[r²SCAN] Ge₂O₃ (space group R3̄) (remark: doubtful: it includes the strain energy of another functional's geometry): ΔHf = -1.60 eV per atom